Calculated properties

- ferroelectric Pca2_1 Hf₀.₅Zr₀.₅O₂(001) film sandwiched between W(110) electrodes under short-circuit conditions, 8 cation planes thick, ordered alloy, bcc W strained to fit the film, abrupt single-domain model, polarization counted from cubic fluorite, with 1/6 O removed for each outermost cation at its top interface, polarized away from the top interface: PBEsol on r2SCAN+rVV10 geometries (remark: not checked against measurements) out-of-plane E-field in the film (negative if depolarizing) 2.8 MV/cm
- a shorted capacitor of polar (Pca21) Hf0.5Zr0.5O2 (001) between Mo(110) electrodes, 8 cation planes thick, ordered alloy, bcc Mo strained to fit the film, abrupt single-domain model, polarization counted from cubic fluorite, with 1 O removed for each outermost cation at its top interface, polarized away from the top interface: RPBE on r2SCAN+rVV10 geometries (remark: not checked against measurements) out-of-plane E-field in the film (negative if depolarizing) 1.7 MV/cm
- zero-bias junction of FE Hf₀.₅Zr₀.₅O₂(001) (Pca2_1) with N-terminated TiN(111) on both sides, 8 cation planes thick, ordered alloy, rock-salt TiN strained to fit the film, abrupt single-domain model, polarization counted from cubic fluorite, with 1/2 O added and 1/2 H added for each outermost cation at its top interface, polarized toward the top interface: LDA on r2SCAN+rVV10 geometries (remark: not checked against measurements; an electrode reconstructed) out-of-plane E-field in the film (negative if depolarizing) 1.4 MV/cm